First-principles data

ZnAg2Mg (Fm-3m), substitutional Ga impurity at the Mg site (GaMg), site fraction 1/8
functional: PBEsol
electronic DOS in a window of about ±0.4 eV centered on the Fermi energy: 0.261 states/eV per atom

Nb5Se4 (I4/m), Pb substituting for Nb (7-fold site), 1 in 15
functional: HSE06
electronic DOS in a window of about ±0.4 eV centered on the Fermi energy: 0.388 states/eV per atom

cubic Laves phase Al2Tb, substitutional Y impurity at the Tb site (YTb), 25% Y doping
functional: PBEsol
electronic DOS in a window of about ±0.4 eV centered on the Fermi energy: 1.996 states/eV per atom
spin polarisation in the vicinity of the Fermi level: -74.54 %
total spin moment ms of the cell: 18.77 Bohr magnetons
highest spin moment of any atom: 6.042 Bohr magnetons

ZnSnBaSb2 (Cc), substitutional Se impurity at the Sb site (SeSb) (8-fold site), site fraction 1/12
functional: HISS
electronic DOS in a window of about ±0.4 eV centered on the Fermi energy: 0.131 states/eV per atom

Zr3HfP4 (Pm-3m), substitutional Sb impurity at the P site (SbP) (next to 2 Hf and 4 Zr), site fraction 1/16
functional: HSE06
electronic DOS in a window of about ±0.4 eV centered on the Fermi energy: 0.370 states/eV per atom

Hf2Pd3Ag (P4mm), neutral C interstitial, 24-atom cell
functional: LDA
electronic DOS in a window of about ±0.4 eV centered on the Fermi energy: 0.357 states/eV per atom

TiZrSe4 (P2/m), substitutional Bi impurity at the Se site (BiSe) (next to 2 Ti and 1 Zr), 6.25% Bi doping
functional: r2SCAN+D3(BJ)+SOC
electronic DOS in a window of about ±0.4 eV centered on the Fermi energy: 0.341 states/eV per atom

Ta4BiS7 (R-3m), far pair
functional: r2SCAN+D3(BJ)
electronic DOS in a window of about ±0.4 eV centered on the Fermi energy: 0.481 states/eV per atom

AlZn2Ag9 (P4/mmm), neutral vacancy on the Ag sublattice (VAg) (site 1 of 4), 24-atom simulation cell
functional: r²SCAN
remark: doubtful
electronic DOS in a window of about ±0.4 eV centered on the Fermi energy: 0.263 states/eV per atom

Co2RuLa (R3m)
functional: PBEsol
electronic DOS in a window of about ±0.4 eV centered on the Fermi energy: 1.072 states/eV per atom
spin polarisation in the vicinity of the Fermi level: -30.18 %
highest spin moment of any atom: 1.138 Bohr magnetons

Pt3SSe3Te2 (Cm), substitutional Sb impurity at the Te site (SbTe) (site 2 of 2), site fraction 1/12
functional: rev-vdW-DF2
electronic DOS in a window of about ±0.4 eV centered on the Fermi energy: 0.257 states/eV per atom

TaCu2Al (P4/mmm), neutral Al-on-Cu antisite, 32-atom cell
functional: PBEsol
electronic DOS in a window of about ±0.4 eV centered on the Fermi energy: 0.452 states/eV per atom